Simulation summary

[r²SCAN+rVV10] defect chalcopyrite manganese thiogallate: elongation of the Wulff shape = 1.1, Wulff shape flatness = 1, proportion of the equilibrium particle surface occupied by the dominant facet type = 37 %, weighted surface energy γ̄ (Wulff shape) = 0.78 J m-2, energy of formation for a particle 5 nanometres in size = -0.786 eV atom⁻¹, equilibrium crystal shape (ECS) sphericity Ψ = 0.96
[HSE06, as a correction to r²SCAN+rVV10] calcium orthoplumbate (111) (#55): HSE06 depth of the valence band maximum below the vacuum level = 5.91 eV, depth of the HSE06 conduction band minimum below the vacuum level = 3.13 eV
[r²SCAN+rVV10] 2H-CuAlO2 (P63/mmc): D_calc = 5.18 g/cc, energy relative to competing phases = -20 meV/atom, cohesive energy (E_coh) = 5.72 eV atom⁻¹; vs expt.: CuAlO2 (delafossite, R-3m): density = 5.06 g/cm³
[r²SCAN+U] WMo₂O₆ (#136): magnetization M = 0.00 μB/atom
[r2SCAN meta-GGA] TlCu4Se3 (P4/mmm): magnetization M = 0.00 μB/atom
[B3LYP] LuBiO₄ (#125): calculated smallest direct gap = 2.43 eV, D_calc = 9.51 g/cc, energy relative to competing phases = 58 meV/atom
[r2SCAN meta-GGA] Ba₃Bi₂(PO₄)₄ (201̄) (#15): specific surface energy = 0.58 J m-2
[r2SCAN meta-GGA] NiRuS₄ (#14), N in an interstitial position: single-atom nitrogen binding energy in the host = -3.46 eV, relaxation volume of one N interstitial = 9.3 Å³, change in total magnetic moment of the cell on adding one N atom = 1 μ_B
[learned potential, on a structure that it relaxed and DFT didn't] Mn₂CoPb₃ (001) (#65), slab: large: machine-learning force field (MLFF) adsorption energy ΔE_ads of O at a geometry relaxed only with the MLFF = -0.82 eV
[band alignment in G0W0 (on r²SCAN's bands)] HgGa₂Se₂ (0001) (#166): IP (G0W0) = 6.31 eV, depth of the G0W0 quasiparticle conduction band edge below the vacuum level = 4.21 eV, height of the G0W0 conduction band minimum above the proton reduction level at pH 7 = -0.18 eV, hole driving force for water oxidation (G0W0, pH 7) = 1.05 eV, min(HER margin, OER margin) at pH = 7 (G0W0, lowest-energy facet) = -0.18 eV
[r2SCAN meta-GGA] hafnium diselenide (100) (#227) (remark: on (100), nearest to Hf and Se): r2SCAN H₂(g) dissociative chemisorption barrier = 0.822 eV, r²SCAN barrier height ΔE‡ for dissociating adsorbed H₂ = 1.02 eV, r²SCAN transition state energy for dissociative chemisorption of H₂ = 0.82 eV, r²SCAN co-adsorption energy of adjacent H₂ fragments = 0.77 eV
[HSE06 hybrid DFT] MnSn₂O₆ (#60): calculated energy band gap = 3.36 eV
[r2SCAN meta-GGA] Zr4InC3 (P63/mmc): compression modulus = 160 GPa
[r²SCAN+rVV10] Sn4Sb2P (R-3m): cell volume per atom = 27.0 A^3/atom
[r²SCAN+DMFT at 600 K, paramagnetic] CaCoO₃ (#63), double counting: following, kelvin: 600: DMFT gap in the paramagnetic phase = 0.0 eV, largest long-lived local moment of the paramagnet along a single axis from dynamical mean-field theory = 0.83 μ_B, maximum instantaneous local moment along a single axis (DMFT) = 1.51 μ_B
[DFT (PBEsol)] Ir₃Sn₄ (101) (#62): WF = 4.41 eV